formula & symmetry & functional & remark & E$_{mix}$ (ref. VMn$_2$Ga and VMn$_2$Al, both Fm$\bar{3}$m) [meV/atom] \\
\hline
V$_3$Mn$_6$AlGa$_2$ & Immm & r2SCAN+rVV10 & doubtful: it includes the strain energy of another functional's geometry & 0.497 \\